DFT results

Formula; Theory; Remark; Result
monolayer LaOI stacked on monolayer GaTe; HSE06 with r2SCAN's spin-orbit shift; -; "calculated band gap Eg of GaTe 2.11 eV; calculated band gap Eg of LaOI 4.50 eV"
monolayer MgCl2 stacked on monolayer In2Se3-oct; HSE06 with r2SCAN's spin-orbit shift; -; "calculated band gap Eg of In2Se3-oct 1.50 eV; calculated band gap Eg of MgCl2 7.44 eV"
monolayer PtSTe stacked on monolayer WTeS; HSE06 with r2SCAN's spin-orbit shift; -; "calculated band gap Eg of WTeS 1.65 eV; calculated band gap Eg of PtSTe 1.23 eV"
monolayer SnS stacked on monolayer SnSe2; HSE06 with r2SCAN's spin-orbit shift; unreliable, as it has next to no gap; "calculated band gap Eg of SnSe2 1.45 eV; calculated band gap Eg of SnS 2.13 eV"
monolayer YOBr stacked on monolayer antimonene; HSE06 with r2SCAN's spin-orbit shift; -; "calculated band gap Eg of antimonene 1.47 eV; calculated band gap Eg of YOBr 5.89 eV"
monolayer PtSSe stacked on monolayer HfNBr; HSE06 with r2SCAN's spin-orbit shift; -; "calculated band gap Eg of HfNBr 2.97 eV; calculated band gap Eg of PtSSe 2.11 eV"
monolayer CdPSe3 stacked on monolayer GeSe; HSE06 with r2SCAN's spin-orbit shift; -; "calculated band gap Eg of GeSe 1.82 eV; calculated band gap Eg of CdPSe3 2.37 eV"